Simulation summary

Q: What does r2SCAN molecular dynamics give for the recoil ejection of H from the surface of GaN(0001), with H on three in four of the top Ga atoms (outermost H coordinated to 1 Ga of the surface, one run after a 3.63 eV kick straight out along the normal, lateral cell area 1.05 nm², 0 K)?
A: The change in potential energy ΔU at t = 2.15 fs is 1.04 eV, the change in potential energy ΔU at t = 4.93 fs is 2.37 eV, the change in potential energy ΔU at t = 9.04 fs is 3.06 eV and the change in potential energy ΔU at t = 13.83 fs is 3.31 eV.

Q: What does ωB97M-V/C-PCM//B3LYP-D4 give for wet-chemical scission of the hafnium silicate model compound HfF3–OSi(OH)3 at its Hf–O bond by aqueous H2O2 along a pathway that conserves the O–O bond (3 additional explicit water molecules, 1 M etchant, pathway in which the metal first binds the incoming group) (remark: this method missed its lab check; the change with temperature is unreliable; B3LYP-D4 and ωB97M-V disagree, so the saddle may be misplaced; the metal has fewer neighbors than in many solids, so may react far more easily than its film; the metal may hold too few waters; ωB97M-V's barriers on metals are below measured ones; forms with a further bridge, which can be much lower, were left out)?
A: The base-10 logarithm of the per-bond Eyring rate in s⁻¹ at 80 °C and an etchant concentration of 1 mol L⁻¹ is 5.2.

Q: What does r2SCAN+rVV10 give for the band of the O-H stretch of hydrogen-bonded OH bonded to two Hf (one mode per cell) at the reacting site before the step O-H* + O-Hf(OH)3* → (O)2Hf(OH)2* + H2O (earlier: HfCl4 binds at O-H and loses Cl as HCl, then H2O replaces the grafted group's Cl with OH, releasing HCl (three times)) on hydroxyl-terminated monoclinic HfO2(-111) with 2.3 terminal and 2.3 bridged OH per nm² (computational cell 1.3 nm² in area) (remark: not checked against measurements)?
A: The per-cell infrared absorption intensity for light polarized normal to the surface is 31 km/mol.

Task: estimate the HSE result for an O vacancy near the o-HfO2(100)/a-SiO2 interface (layer: amorphous SiO2, distance from interface 2: 3.3 Å, bonded atoms: 2 Si) (remark: one site in one model; a metastable level; this method missed its lab check; includes rebonding).
Answer: frozen-geometry +1 → 0 transition level above the valence-band top of orthorhombic HfO2 3.15 eV, reorganisation energy released in charge state 0 after vertical charge transition from +1 2.32 eV and mass-weighted displacement ΔQ between charge states +1 and 0 3.5 amu^½ Å

Task: estimate the r2SCAN+rVV10 + transition-state theory with a kT/h prefactor result for an O dangling bond (backed by one Si) near the interface of SiO2 on Si0.5Ge0.5(001) strained to Si (5.3 Å into the amorphous SiO2 from interface 1, total charge 0, reaction: O-H + H′2 → O-H′ + HH′) (remark: one path at one site in one model; the reactants have a lower arrangement; the same calculation in HSE06 missed its lab check).
Answer: log10(k_f/s⁻¹) with zero-point energy correction at 125 °C -21.0 and log10(k_f/s⁻¹) with zero-point energy correction at 400 °C -6.9

Task: estimate the ωB97X-D3(BJ) result for gaseous Ti(NHtBu)(OMe)3⁻ (doublet, anion of: (tert-butylamido)trimethoxotitanium).
Answer: Ti–N interatomic distance 1.985 Å, shortest centre–ligand Ti–O bond distance 1.908 Å, longest Ti(center)–O(ligand) distance 1.936 Å, smallest angle subtended at titanium by its nitrogen and oxygen neighbours 100 deg, widest N–Ti–O angle 109 deg and minimum bond angle θ(O–Ti–O) 110 deg

Task: estimate the RPBE//r2SCAN+rVV10 result for the reaction O-H* + BCl3 + MeNH2 → O-BCl2* + MeNH2·HCl (first ligand exchange) on (101) face of α-cristobalite (SiO2) bearing 4.9 single silanols (≡Si–OH) per square nanometre (simulation box cross-sectional area: 1.63 nm2) (remark: not checked against measurements).
Answer: pre-reaction co-adsorption energy of both molecules, negative if bound -1.13 eV, ΔE_rxn (separated reactants → separated products) -0.72 eV, net energy change for adsorption plus surface reaction, starting from separated reactants and excluding product desorption -1.30 eV and desorption energy of the gaseous byproduct 0.58 eV

Task: estimate the HSE06 on r2SCAN+rVV10 geometries result for antipolar orthorhombic (Pbca) Hf0.5Zr0.5O2 doped with 3.12 cat.% Zn, charge-compensated by oxygen vacancies on 1.56% of the O sites (film constrained in plane to the (001) net of the polar phase, biaxially strained by +2%, own lowest-energy orientation, alloy modeled by one Zr16Hf15ZnO63 SQS) (remark: not checked against measurements).
Answer: film energy relative to the polar orthorhombic phase (Pca2_1) film -10.3 meV per formula unit

Q: What does optB88-vdW on rev-vdW-DF2 geometries give for an ordered monolayer of the amine C10H6F17N (R-NH2 → RNH2*, R = 1H,1H,2H,2H-perfluorodecyl) on bare TiN(100) (3.2 molecules per nm², 2 per cell) (remark: this kind of calculation missed its lab check; such changes were mostly too negative; noisy by about 0.05 eV)?
A: The ΔΦ is -0.38 eV.

Q: What does DD-RSH-CAM give for Gd on Sr's site in cubic SrTiO3 (Pm-3m) (remark: a further charge may be stable; this method missed its lab check)?
A: The highest thermodynamically stable charge state is 1 e and the lower limit of the stable charge states is 0.00 e.

Q: What does PBE0-D3(BJ)/SMD//B3LYP-D4 give for the cleavage of the Si–O bond in the cluster model Si(NH2)3–OSiH3 of silicon oxynitride by two HF in water (reactants plus 3 explicit H2O, preformed etchant complex conc. 1 M, associative mechanism) (remark: this method missed its lab check)?
A: The reactant-complex free energy at 25 °C, referenced to the free reactants is -14.4 kJ mol⁻¹, the ΔG‡(TS1) vs. separated reactants (Si–F formation + H transfer, 25 °C) is 4.0 kJ mol⁻¹, the Gibbs free energy of the first intermediate (adduct) relative to the separated reactants at 25 °C is -50.4 kJ mol⁻¹, the ΔG(separated reactants → TS2) at 25 °C (H transfer) is -44.4 kJ mol⁻¹, the Gibbs energy ΔG of the 2nd intermediate (addition complex) relative to the infinitely separated reactants at 25 °C is -68.5 kJ mol⁻¹ and the G(TS3, Si-F forming) − G(separated reactants) at 25 °C is -41.5 kJ mol⁻¹.

Q: What does r²SCAN give for Pt-for-Ti substitution in amorphous TiSi (sample mean, one value per site) (remark: not checked against measurements; a learned potential made the glass; some hops differ from the host atom's; sites were chosen for an easy hop of the host's atom)?
A: The defect-pair binding energy with a neighbouring V_Ti (positive: attractive, negative: repulsive) is 0.09 eV and the relative activation energy for vacancy hopping vs Ti (barrier difference less binding) is -0.36 eV.

Q: What does RPBE//rev-vdW-DF2 give for the step NiCl2* → NiCl* + Cl* on Cl-precovered NiAl(110) (Al/Ni termination, 7.5 Cl nm⁻²) (slab area 0.94 × 10⁻¹⁴ cm² per cell) (remark: the saddle has no imaginary mode on a rigid slab; the layer rearranges into a higher form than its reference, and a lower one may exist)?
A: The reverse activation barrier from the separately adsorbed products is 1.14 eV, the energy of the activated complex relative to the reactant in the gas phase is -0.37 eV and the change in transition-state energy from the clean surface, with both energies relative to the gas is 1.27 eV.

Q: What does a mean-field microkinetic model on rev-vdW-DF2 (worse than guessing on published processes) give for thermal ALD of Rh on Rh(100) from Rh(acac)(CO)2, then O3, then H2 (doses: 10 Pa for 2 s then 100 Pa for 10 s then 100 Pa for 10 s, with 5 s purges, acac: acetylacetonate) (remark: this model missed its lab check; the model has no sink for the precursor's carbon, so any that stays limits growth; saturation is unsure, as dense layers rebuild the surface; self-limited growth)?
A: The net GPC (Rh, 100 °C) is 2.0 atoms/nm², the net GPC (Rh, 200 °C) is 3.3 atoms/nm², the net GPC (Rh, 300 °C) is 4.0 atoms/nm² and the net GPC (Rh, 400 °C) is 3.9 atoms/nm².

Task: estimate the HSE06 on r2SCAN+rVV10 geometries result for (Zn, Mo) co-doped layered hexagonal GaN with 25% Zn and 8.33% Mo on the cation sites, layers held flat (cell and ions relaxed to zero stress, single Ga32Zn12Mo4N48 SQS cell) (remark: this method missed its lab check; a structure wasn't relaxed in its final electronic state).
Answer: calculated bandgap energy (counting any defect levels) 0.81 eV

Q: What does rev-vdW-DF2 give for SiH2I2 adsorbed on Si-terminated PtSi(011) (axes b < a < c) with 5.1 F per nm² adsorbed beforehand (slab area 1.58 × 10⁻¹⁴ cm² per cell) (remark: it may split as it lands)?
A: The longest iodine-silicon bond length in the adsorbate is 2.48 Å and the longest silicon-hydrogen bond length in the adsorbate is 1.49 Å.

Task: estimate the optB88-vdW on rev-vdW-DF2 geometries result for an ordered monolayer of the carboxylic acid C12H24O3 (R-COOH → RCOO* + H*, R = 11-hydroxyundecyl, H* on a surface anion) on bare (10-10) surface of AlN (3.24 molecules per square nanometre, with 1 in the computational cell) (remark: not checked against measurements).
Answer: SAM formation energy per molecule vs the unfunctionalized surface and gas-phase precursor (negative if exothermic) -5.94 eV

Q: What does LAK on r2SCAN geometries give for an H atom (neighbours Zn at 1.61 Å (which has 3 O), Zn at 1.86 Å (4 O); nearest O at 2.46 and 2.51 Å) at an O vacancy holding one H (charge -1; as H on metal; the missing O was bonded to 2 In and 2 Zn; nearest metals In at 1.4 Å, In at 2.3 Å, Zn at 2.4 Å, Zn at 3.1 Å and Zn at 3.1 Å) in amorphous multicomponent oxide with In, Ga and Zn cations in a mole ratio of 2:1:3 (remark: such values missed their lab check, which had only other elements; a learned potential made the glass; it may ionize in a larger cell; metals trap two of the electrons, and in HSE06 such forms are almost never as stable as charge +1)?
A: The ²H quadrupolar coupling constant (C_Q) is 0.050 MHz and the quadrupolar asymmetry is 0.64.

Task: estimate the PBEsol on HSE06 geometries result for hafnium substituting for magnesium (Hf_Mg) in MgO (magnesium oxide) (charge 0, spin 1, about C2h symmetry, nucleus: Hf with 6 O at 2.19 to 2.22 Å, part of the defect and with the most spin) (remark: hardly checked against measurements for such a metal; another electronic state than HSE06's; not a gapped ground state in this method; the orbital term is left out, and may be large; the isotropic part lacks core polarization).
Answer: isotropic component of the ¹⁷⁷Hf hyperfine tensor 50.0 MHz and dipolar ¹⁷⁷Hf hyperfine coupling constant T (A∥ = a_iso + 2T) 4.83 MHz

Q: What does DD-r2SCAN give for a complex of sodium substituting for zinc and interstitial lithium (Na_Zn–Li_i) in ZnO (zinc oxide) (minimum-energy configuration at every charge state) (remark: not checked against measurements)?
A: The relaxation volume of the defect with charge 0 is 8.7 Å³, the slope of the defect formation energy versus biaxial strain in the (001) plane (tensile positive) for charge state 0 is -80 meV/% and the slope of defect formation energy vs. axial tensile strain, uniaxial stress in the [100] direction, q = 0 is -22 meV/%.

Task: estimate the DD-PBE0 on r2SCAN geometries result for Ge interstitial in a-AlN (E_F = E_g/2 above the VBM) (remark: not checked against measurements; a learned potential made the glass; no lower charge was tried).
Answer: charge state with the lowest formation energy 2 e

Q: What does ωB97M-V//r2SCAN+rVV10 give for the ligand transfer F* + BBr3 → Br* + BFBr2, which hands Br to a top Zr atom (originally bonded to 6 F) on β-ZrF4(-111) slab (periodic surface cell, 1.80 nm² in area) (remark: not checked against measurements)?
A: The E_ads before reaction (negative = bound) is -0.58 eV, the ΔE_rxn (separated reactants → separated products) is -0.40 eV, the energy change from the separated reactants to the products as adsorbed, desorption not included is -0.91 eV and the desorption energy of the product molecule is 0.50 eV.

Q: What does r²SCAN give for a Zn atom (bonded to 4 O; 3.86 Å from the defect) at an O vacancy (charge 0; the missing O was bonded to 1 Ga and 2 Zn; nearest metals Ga at 1.5 Å, Zn at 1.5 Å, Zn at 2.2 Å, Zn at 3.2 Å and Zn at 3.6 Å) in amorphous Ga-Zn oxide (Ga:Zn = 1:5) (remark: not checked against measurements; a learned potential made the glass; with the core hole its sign may differ)?
A: The initial-state zinc 1s core-electron binding energy minus its mean value in the film without defects is 0.26 eV and the ΔE_B(Zn 1s, initial state) with respect to the same site in the defect-free cell is -0.10 eV.

Task: estimate the optB88-vdW//rev-vdW-DF2 result for the reaction SiH3N(CH3)2* → SiH2N(CH3)2* + H* on Si-terminated TaSi2(10-12) precovered with 7.9 Cl per nm² (1.53 nm² cell) (remark: the same calculation in rev-vdW-DF2 missed its lab check on clean surfaces' barriers; the layer has a lower arrangement that the search missed; the surface itself rearranges; the layer rearranges into a higher form than its reference, and a lower one may exist; may include a further rebuilding of the surface; any barrier to entering the layer is left out).
Answer: energy of the activated complex relative to the reactant in the gas phase -0.46 eV

Task: estimate the ωB97M-V/C-PCM//B3LYP-D4 result for the aqueous reaction H2O + SiF3(OHf(OH)3) → SiF3(OH) + Hf(OH)4 (undissociated molecules at 1 mol/L in pure water, no explicit solvent) (remark: checked against only a few measurements).
Answer: Gibbs free energy of reaction at 25 °C 24.9 kJ mol⁻¹

Q: What does r2SCAN + one-dimensional multiphonon theory with HSE06 coupling give for a complex of sulfur substituting for oxygen and a vacant gallium site (S_O–Va_Ga) in monoclinic gallium oxide (Ga site: 4-fold O coordination, mean distance 1.84 Å, O site: 3-fold Ga coordination, mean distance 1.91 Å, net moment 1 μB (q = -2) and 0 μB (q = -3)) (remark: one charge is never the lowest (negative U); the host also self-traps holes; from an extrapolated curve; other routes probably dominate; such values missed their lab check badly, and real capture can be far faster)?
A: The direct MPE hole capture cross section at 300 K (initial charge -3) is 2.2e-18 cm².

Task: estimate the PBE0-D3(BJ)//ωB97X-D3(BJ) result for the formation of Mo(SiH2Cl)(C6H6)Cl(CO)2 from Mo(C6H6)(CO)2 and SiH2Cl2 by gas-phase oxidative addition (remark: the same calculation in ωB97M-V missed its lab check on activation energies; part of the path wasn't followed, so the barrier may be higher).
Answer: ΔH‡(298 K) relative to separated reactants on the singlet surface -58.8 kJ mol⁻¹

Task: estimate the DD-RSH-CAM result for tungsten substituting for zirconium (W_Zr) in zircon (ZrSiO4) (remark: spin-orbit coupling matters here, and is left out; less sure for a partly filled d or f shell).
Answer: E(2+/+) - E_VBM 3.21 eV, E_CBM - E(2+/+) 4.79 eV, E(+/0) - E_VBM 4.66 eV and E_CBM - E(+/0) 3.34 eV

Q: What does r²SCAN give for S diffusion along the Ru(0001)/Ti-terminated TiN(111) coincidence interface (16:13 heterointerface supercell, azimuthal angle 13.9°, misfit strain of 0.3% and 0.3% accommodated in TiN) (remark: this method missed its lab check; an idealized interface)?
A: The migration energy of the S–vacancy pair on Ru sites along [2-1-10] is 2.78 eV, the migration energy of the S–vacancy pair on Ru sites along [01-10] is 2.78 eV, the E_m(S_i) along [2-1-10], interstitial or interstitialcy is 1.77 eV and the E_m(S_i) along [01-10], interstitial or interstitialcy is 1.77 eV.

Q: What does HISS give for hydrogen interstitial defect in a-In-Hf-O, In/Hf = 5/1 (site-averaged value) (remark: a learned potential made the glass; not checked against measurements; some of its traps are shallow in r2SCAN, and may ionise in a larger cell)?
A: The E_CBM - E(+/-) is -0.38 eV and the E_C − ε(+1/-1) after any downhill hop in each charge state is -0.34 eV.

Task: estimate the harmonic transition-state theory on r2SCAN+rVV10//rev-vdW-DF2 result for Co(CO)3(NO)* dissociation to Co(CO)2(NO)* and CO* on Co–Si-terminated CoSi(100) with an adlayer of 20.5 Co atoms nm⁻² (slab area 1.17 × 10⁻¹⁴ cm² per cell) (remark: the same calculation in rev-vdW-DF2 missed its lab check on clean surfaces' barriers; the energy of spin polarization is rev-vdW-DF2's; the slab's lower magnetic state isn't used; may be too fast, as any rise to the separated fragments isn't counted).
Answer: log10 of the reactive sticking coefficient at 300 °C 0.0

Q: What does r2SCAN+rVV10 give for Sr-Sn co-doped wurtzite GaN with 16.7% Sr and 16.7% Sn on the cation sites (cell relaxed to zero stress, single Ga32Sr8Sn8N48 SQS, lowest-energy polarization inversion path found with no imposed uniformity, 48 f.u.) (remark: not checked against measurements)?
A: The energy barrier for polarization reversal is 67.4 meV per formula unit.